Ag8In8Te7Se8Cl (C2, No. 5) / DFT (PBEsol) / net spin moment: 0.00 Bohr magnetons per atom